DFT results

Compound; Symmetry; Theory; Volume [A^3/atom]
MgCoNi2B; P4/mmm; HSE06; 10.9